First-principles data

formula  system  theory  energy of mixing from Sb2Te3 and Bi2Te3 as such sheets [meV/atom]
BiSbTe3  2D slab  DFT (PBE)  2.454